DFT-r2SCAN run on normal spinel magnesium aluminium oxide (remark: with most of the surface rearranged) finished: particle elongation (Gibbs–Wulff construction) = 1, ECS flatness = 1, weighted surface energy of the Wulff shape = 1.708 J/m2, 5 nm particle formation energy = -3.123 eV/atom, sphericity of the Wulff shape = 0.92 [experiment: mean surface energy 1.8 J/m² (spinel, surface enthalpy, average over faces, derived indirectly, oxide melt solution calorimetry)]
DFT-r2SCAN run on C₃Sc₆Se₂ (C2/m) finished: particle elongation (Gibbs–Wulff construction) = 1, ECS flatness = 1.174, Wulff area ratio A_{hkl}/A_total for the dominant form = 57 %, weighted surface energy of the Wulff shape = 0.96 J/m2, 5 nm particle formation energy = -1.032 eV/atom, sphericity of the Wulff shape = 0.84
r2SCAN+rVV10 run on AsInTe₃ (P2₁/m) finished: particle elongation (Gibbs–Wulff construction) = 1.09, ECS flatness = 2.04, Wulff area ratio A_{hkl}/A_total for the dominant form = 43 %, weighted surface energy of the Wulff shape = 0.277 J/m2, 5 nm particle formation energy = -0.118 eV/atom, sphericity of the Wulff shape = 0.84
DFT-r2SCAN run on GeMoSi (P4/nmm) finished: particle elongation (Gibbs–Wulff construction) = 1, ECS flatness = 1.3, Wulff area ratio A_{hkl}/A_total for the dominant form = 22 %, weighted surface energy of the Wulff shape = 1.986 J/m2, 5 nm particle formation energy = -0.079 eV/atom, sphericity of the Wulff shape = 0.95
DFT-r2SCAN run on cristobalite-type boron orthophosphate finished: particle elongation (Gibbs–Wulff construction) = 1.18, ECS flatness = 1, Wulff area ratio A_{hkl}/A_total for the dominant form = 59 %, weighted surface energy of the Wulff shape = 0.87 J/m2, 5 nm particle formation energy = -2.404 eV/atom, sphericity of the Wulff shape = 0.899
DFT-r2SCAN run on LHO (P2₁/c) finished: particle elongation (Gibbs–Wulff construction) = 1.01, ECS flatness = 1.155, Wulff area ratio A_{hkl}/A_total for the dominant form = 32 %, weighted surface energy of the Wulff shape = 0.90 J/m2, 5 nm particle formation energy = -3.558 eV/atom, sphericity of the Wulff shape = 0.92
r2SCAN+rVV10 run on SbSc₄Te₄ (C2/m) finished: particle elongation (Gibbs–Wulff construction) = 1.06, ECS flatness = 1.204, Wulff area ratio A_{hkl}/A_total for the dominant form = 49 %, weighted surface energy of the Wulff shape = 0.55 J/m2, 5 nm particle formation energy = -1.244 eV/atom, sphericity of the Wulff shape = 0.85
r2SCAN+rVV10 run on CaHg2Bi (I4/mmm) finished: particle elongation (Gibbs–Wulff construction) = 1, ECS flatness = 1.035, Wulff area ratio A_{hkl}/A_total for the dominant form = 40 %, weighted surface energy of the Wulff shape = 0.60 J/m2, 5 nm particle formation energy = -0.345 eV/atom, sphericity of the Wulff shape = 0.95
DFT-r2SCAN run on BaCu₈P₄ (I4/m) finished: particle elongation (Gibbs–Wulff construction) = 1, ECS flatness = 1.02, Wulff area ratio A_{hkl}/A_total for the dominant form = 30 %, weighted surface energy of the Wulff shape = 0.86 J/m2, 5 nm particle formation energy = -0.252 eV/atom, sphericity of the Wulff shape = 0.94
DFT-r2SCAN run on Fe6Ga2B (P-62m) finished: particle elongation (Gibbs–Wulff construction) = 1.131, ECS flatness = 1, Wulff area ratio A_{hkl}/A_total for the dominant form = 41 %, weighted surface energy of the Wulff shape = 1.97 J/m2, 5 nm particle formation energy = 0.037 eV/atom, sphericity of the Wulff shape = 0.95
r2SCAN+rVV10 run on Cu₂HgSSe₃Sn (Cm) finished: particle elongation (Gibbs–Wulff construction) = 1, ECS flatness = 1.17, weighted surface energy of the Wulff shape = 0.509 J/m2, 5 nm particle formation energy = -0.240 eV/atom, sphericity of the Wulff shape = 0.94
DFT-r2SCAN run on Lu₆S₃Se₂ (C2/m) finished: particle elongation (Gibbs–Wulff construction) = 1, ECS flatness = 1, Wulff area ratio A_{hkl}/A_total for the dominant form = 66 %, weighted surface energy of the Wulff shape = 0.64 J/m2, 5 nm particle formation energy = -1.619 eV/atom, sphericity of the Wulff shape = 0.81
r2SCAN+rVV10 run on C15 LaOs2 (Fd-3m) finished: particle elongation (Gibbs–Wulff construction) = 1, ECS flatness = 1, Wulff area ratio A_{hkl}/A_total for the dominant form = 55 %, weighted surface energy of the Wulff shape = 1.78 J/m2, 5 nm particle formation energy = 0.253 eV/atom, sphericity of the Wulff shape = 0.95
r2SCAN+rVV10 run on thallium antimonide (C2/m) finished: particle elongation (Gibbs–Wulff construction) = 1.11, ECS flatness = 1.36, Wulff area ratio A_{hkl}/A_total for the dominant form = 25 %, weighted surface energy of the Wulff shape = 0.376 J/m2, 5 nm particle formation energy = 0.104 eV/atom, sphericity of the Wulff shape = 0.92
DFT-r2SCAN run on NaCl-type lanthanum monoxide finished: particle elongation (Gibbs–Wulff construction) = 1, ECS flatness = 1, Wulff area ratio A_{hkl}/A_total for the dominant form = 63 %, weighted surface energy of the Wulff shape = 0.916 J/m2, 5 nm particle formation energy = -2.926 eV/atom, sphericity of the Wulff shape = 0.90
r2SCAN+rVV10 run on HfN₂Y (R3̄m) finished: particle elongation (Gibbs–Wulff construction) = 1.01, ECS flatness = 1, Wulff area ratio A_{hkl}/A_total for the dominant form = 98 %, weighted surface energy of the Wulff shape = 1.69 J/m2, 5 nm particle formation energy = -1.877 eV/atom, sphericity of the Wulff shape = 0.81